Computed values

Task: estimate the PBEsol result for Cu3SbTe4 (I-42m).
Answer: density of states N(E) averaged over approximately EF ± 0.2 eV 0.376 states/eV per atom, arithmetic mean of the Voigt and Reuss shear moduli 18.40 GPa, modulus of elasticity (Hill average) 49.89 GPa, elastic stiffness coefficient c11 75.07 GPa, elastic stiffness coefficient c12 50.09 GPa and elastic stiffness coefficient c13 48.69 GPa

Q: What does r2SCAN+rVV10 give for Ag2Au2SnSb (P4mm)?
A: The density of states N(E) averaged over approximately EF ± 0.2 eV is 0.294 states/eV per atom.

Q: What does AM05 give for Zr2Co3Al (R-3m)?
A: The density of states N(E) averaged over approximately EF ± 0.2 eV is 0.863 states/eV per atom.

Q: What does PBEsol give for D022 VAl3?
A: The density of states N(E) averaged over approximately EF ± 0.2 eV is 0.251 states/eV per atom and the ⟨vF⟩ is 2.009 10⁵ m/s.

Task: estimate the r2SCAN+SOC result for YWF6 (Fm-3m).
Answer: density of states N(E) averaged over approximately EF ± 0.2 eV 1.117 states/eV per atom

Q: What does r2SCAN+rVV10 give for Ta3WCo2 (Fmm2) (+1.5% (001) biaxial strain, out-of-plane dimension fixed)?
A: The density of states N(E) averaged over approximately EF ± 0.2 eV is 0.821 states/eV per atom, the strain-induced change in total energy is 11.33 meV atom⁻¹ and the average in-plane stress (tensile positive) is 7.922 GPa.

Q: What does r²SCAN give for ordered Nb0.5Ta0.5Mo2 (Cmmm) (shear strain of +3% between the [100] and [001] directions)?
A: The density of states N(E) averaged over approximately EF ± 0.2 eV is 0.412 states/eV per atom, the strain-induced change in total energy is 7.119 meV atom⁻¹ and the shear stress component is 4.632 GPa.

Task: estimate the MS-PBEl result for LaIrSb (I4_1md).
Answer: density of states N(E) averaged over approximately EF ± 0.2 eV 0.496 states/eV per atom

Q: What does WC give for Ta2MoLi (P4/mmm)?
A: The density of states N(E) averaged over approximately EF ± 0.2 eV is 0.812 states/eV per atom and the ⟨vF⟩ is 3.694 10⁵ m/s.

Q: What does HSE06 give for NiCuAg3 (Cm) (P = 16 GPa)?
A: The density of states N(E) averaged over approximately EF ± 0.2 eV is 0.276 states/eV per atom.

Task: estimate the PBEsol result for PdPt (R-3m).
Answer: density of states N(E) averaged over approximately EF ± 0.2 eV 1.920 states/eV per atom and ⟨vF⟩ 3.377 10⁵ m/s

Q: What does LDA give for TiRhCu (I4mm)?
A: The density of states N(E) averaged over approximately EF ± 0.2 eV is 0.522 states/eV per atom, the ⟨vF⟩ is 2.764 10⁵ m/s, the intraband plasma frequency ωp (isotropic average) is 3.146 eV, the unscreened plasma energy in the basal plane is 3.142 eV, the ħω_p,c is 3.156 eV and the direction-averaged ρλ is 20.08 10⁻¹⁶ Ω m².

Q: What does PBEsol give for RuCo2Ni2 (R-3m)?
A: The density of states N(E) averaged over approximately EF ± 0.2 eV is 1.218 states/eV per atom, the spin polarization P close to the Fermi level is -35.96 %, the arithmetic mean of the Voigt and Reuss shear moduli is 121.6 GPa, the modulus of elasticity (Hill average) is 314.2 GPa, the elastic stiffness coefficient c11 is 450.1 GPa and the elastic stiffness coefficient c12 is 181.9 GPa.

Task: estimate the r2SCAN-L result for B20 PtAl (uniaxial [111] strain of +3.6%, laterally clamped).
Answer: density of states N(E) averaged over approximately EF ± 0.2 eV 0.232 states/eV per atom, strain-induced change in total energy 15.32 meV atom⁻¹ and uniaxial tensile stress (negative in compression) 9.104 GPa

Task: estimate the r²SCAN result for ordered InAs0.4Sb0.6 (R3m).
Answer: density of states N(E) averaged over approximately EF ± 0.2 eV 0.033 states/eV per atom

Task: estimate the mBEEF result for WRuIrRh (Pmmm).
Answer: density of states N(E) averaged over approximately EF ± 0.2 eV 0.405 states/eV per atom and ⟨vF⟩ 6.036 10⁵ m/s

Q: What does r2SCAN+SOC give for orthorhombic RuB2 (biaxial ε∥ = -1%, (100) plane)?
A: The density of states N(E) averaged over approximately EF ± 0.2 eV is 0.203 states/eV per atom, the strain-induced change in total energy is 3.829 meV atom⁻¹ and the average in-plane stress (tensile positive) is -6.749 GPa.

Task: estimate the SCAN result for Y2GaGe (Amm2).
Answer: density of states N(E) averaged over approximately EF ± 0.2 eV 0.611 states/eV per atom and ⟨vF⟩ 3.699 10⁵ m/s

Q: What does PBEsol give for In2SnSTe2 (P3m1) (fixed In2GeSTe2 cell)?
A: The density of states N(E) averaged over approximately EF ± 0.2 eV is 0.503 states/eV per atom.

Task: estimate the LDA result for Nb2Au3 (Immm).
Answer: density of states N(E) averaged over approximately EF ± 0.2 eV 0.737 states/eV per atom

Q: What does OFR2 give for SbGeSi6 (R3)?
A: The density of states N(E) averaged over approximately EF ± 0.2 eV is 0.317 states/eV per atom.

Task: estimate the LDA result for PdCuZn4 (C2/m).
Answer: density of states N(E) averaged over approximately EF ± 0.2 eV 0.278 states/eV per atom

Task: estimate the r2SCAN+SOC result for LuPd2Sn (Fm-3m) (on the lattice of ScPd2Sn).
Answer: density of states N(E) averaged over approximately EF ± 0.2 eV 0.398 states/eV per atom and ⟨vF⟩ 5.956 10⁵ m/s

Task: estimate the PBEsol result for W2Ag2CuAl3 (P4mm).
Answer: density of states N(E) averaged over approximately EF ± 0.2 eV 0.553 states/eV per atom, arithmetic mean of the Voigt and Reuss shear moduli 58.96 GPa, modulus of elasticity (Hill average) 158.0 GPa, elastic stiffness coefficient c11 212.9 GPa, elastic stiffness coefficient c12 180.0 GPa and elastic stiffness coefficient c13 115.3 GPa

Task: estimate the LAK result for V2MoRu (P4/mmm).
Answer: density of states N(E) averaged over approximately EF ± 0.2 eV 0.382 states/eV per atom and ⟨vF⟩ 4.986 10⁵ m/s

Task: estimate the HSE06 result for HfV2SiC4 (P3m1).
Answer: density of states N(E) averaged over approximately EF ± 0.2 eV 0.245 states/eV per atom, arithmetic mean of the Voigt and Reuss shear moduli 35.05 GPa, modulus of elasticity (Hill average) 99.29 GPa, elastic stiffness coefficient c11 311.7 GPa, elastic stiffness coefficient c12 132.8 GPa and elastic stiffness coefficient c13 144.9 GPa

Q: What does PBEsol give for Zr2N (P-3m1)?
A: The density of states N(E) averaged over approximately EF ± 0.2 eV is 1.011 states/eV per atom, the ⟨vF⟩ is 2.574 10⁵ m/s, the intraband plasma frequency ωp (isotropic average) is 4.056 eV, the unscreened plasma energy in the basal plane is 3.945 eV, the ħω_p,c is 4.270 eV and the direction-averaged ρλ is 9.201 10⁻¹⁶ Ω m².

Q: What does r²SCAN give for Sr2BiF2 (I4/mmm)?
A: The density of states N(E) averaged over approximately EF ± 0.2 eV is 0.146 states/eV per atom.

Task: estimate the r2SCAN+rVV10 result for Pt3Au2 (P-3m1).
Answer: density of states N(E) averaged over approximately EF ± 0.2 eV 0.897 states/eV per atom

Task: estimate the r²SCAN result for WGeSi (F222).
Answer: density of states N(E) averaged over approximately EF ± 0.2 eV 0.381 states/eV per atom, intraband plasma frequency ωp (isotropic average) 3.361 eV and direction-averaged ρλ 19.91 10⁻¹⁶ Ω m²

Task: estimate the r²SCAN result for Zr2VC (P-6m2).
Answer: density of states N(E) averaged over approximately EF ± 0.2 eV 1.002 states/eV per atom

Task: estimate the r²SCAN result for TaVTi4Ga2 (I4/mmm) (biaxial ε∥ = -2%, (001) plane).
Answer: density of states N(E) averaged over approximately EF ± 0.2 eV 0.924 states/eV per atom, spin polarization P close to the Fermi level -7.96 %, max. atomic spin moment ms 1.943 μ_B, strain-induced change in total energy 0.288 meV atom⁻¹ and average in-plane stress (tensile positive) -0.447 GPa